Formula; Space group; Functional; Result
Ta3N; R-3c; r2SCAN, with independent particles; "extinction coefficient k of the film at 365 nm 2.71; real part of the film's complex refractive index at 365 nm 2.87"
ZnFeO2; Pmc2_1; r2SCAN+U; volume 12.2 Å3/atom
A15 Ta3Ge(221) surface; -; r2SCAN; E_vac − EF 3.93 eV
La3YSb4Te4; Pmm2; r2SCAN+rVV10; "Sb EFG Vzz -46.86 10²¹ V/m²; antimony quadrupole asymmetry parameter 0.00; position of the highest-frequency Sb-121 NQR line 184.6 MHz"
Lu2ZrO5; Cmc2_1; r2SCAN0; total magnetic moment per atom 0.00 μ_B/atom
Nb3O5F4; C2/m; r2SCAN+rVV10; "current spin polarisation (positive for majority spin) 0.00 %; square root of the Fermi-surface average of v_F² 4.24 10⁵ m/s; lowest Drude plasma frequency in any crystal direction 2.44 eV; ρλ 24.3 10⁻¹⁶ Ω m²; (ρλ)_min (best transport axis) 20.2 10⁻¹⁶ Ω m²; ρλ along the worst axis 31.4 10⁻¹⁶ Ω m²"
Al4Si3N8; R3m; HSE06; calculated band gap 2.68 eV
Y15Bi4Mg5AsSe15; Pmm2; r2SCAN+rVV10, for the best-conducting or the mean polarisation; lowest plasmon energy for the electric field along the most conductive direction or averaged over directions 1.59 eV